Si₄GeSn₃ [#160], Al at the Si position (site 3 of 4), x_Al = 6.25%
functional: PBEsol
density of states within about 0.4 eV of the Fermi level: 0.114 states/eV per atom